Computed values

orthorhombic PdAl6 (space group Cmcm) | DFT-r2SCAN | electrons per atom (filled shells, Pd 4d) 9.3 | band centre from the Fermi level (filled shells, Pd 4d) -5.06 eV | electrons per atom (filled shells, Al 3p) 2.1 | band centre from the Fermi level (filled shells, Al 3p) -4.53 eV
Ca3In3SnBi2 (space group P-62m) | r2SCAN+rVV10 | nearest neighbours (In–Sn) 3.04 Å | nearest neighbours (In–Bi) 3.17 Å | nearest neighbours (Ca–Sn) 3.28 Å